A neutral V_{Se} center (next to 3 Nb) in Nb1 Se4 Y1 [P-6m2] (calculated in a cell of 24 atoms) was studied in PBE+D3(BJ) (remark: doubtful: the cell, or its vacuum, may be too small for this result), where its average displacement of first-nearest-neighbor atoms away from the defect site equals 0.239 angstrom and its displacement d_max of the most displaced host atom equals 0.598 angstrom.

Within DFT (PBEsol), a neutral Sn-on-Si antisite (site 1 of 2) in SnSiC2 [P3m1] (32-atom cell) is found to have an average displacement of first-nearest-neighbor atoms away from the defect site of 0.174 angstrom and a displacement d_max of the most displaced host atom of 0.181 angstrom.